GaAs/Al0.4375Ga0.5625As0.75P0.25 on a (001) GaAs substrate was studied in HSE06 with spin–orbit coupling, where its electron barrier from the first layer into the second equals 0.253 eV, its hole barrier from the first layer into the second equals 0.337 eV, its calculated first layer's gap equals 1.30 eV and its calculated second layer's gap equals 1.89 eV.

Fm-3m Al (111)/I4/m Nb21S8 (110) was studied in r2SCAN+rVV10, where its work of separation equals 3.78 J/m², its shortest distance across equals 2.63 Å and its contact potential equals 0.442 eV.

Mg2Ir5SiB2 (P4/mbm) was studied in r²SCAN, where its work of adhesion to Cu(111) by r2SCAN equals 2.82 J/m² and its wetting ratio with Cu(111) by r2SCAN equals 0.898.

Within r²SCAN, Y4PuSe5 (Immm) is found to have a density of 6.81 g/cm³, an energy above competing phases of 1 meV/atom, a cohesive energy of 5.24 eV/atom and a states at Fermi level of 0.54 per eV per atom.